First-principles data

| crystal | system | theory | remark | Ru 3d core-level shift relative to the same atom in the defect-free structure [eV] | initial-state part of the defect-induced Ru 3d BE shift (same atom, with vs. without the defect) [eV] | ΔEB^final(Ru 3d), screening term only, vs. the same atom without the defect [eV] |
|---|---|---|---|---|---|---|
| amorphous SiO2 sandwiched between Ru(0001) electrodes with 1.1 additional O atoms/nm² | Ru atom (bonded to 11 Ru at 2.64 to 2.73 Å and 1 Al at 2.77 Å; bonded to the added Al; 2.0 Å into the electrode from the electrode's outer plane) at Al on Ru's site (in the electrode's outer plane) in a stack | PBEsol ΔSCF on r2SCAN geometries | atoms' shifts narrowly missed their lab check; one small model of the interface | -0.29 | -0.29 | 0.00 |